Computed values

Q: What does BEEF-vdW give for a neutral Ni vacancy (site 2 of 4) in IrNi2CuAl4 (space group Pmm2) (32-atom cell)?
A: The density of states within about 0.4 eV of the Fermi level is 0.320 states/eV per atom.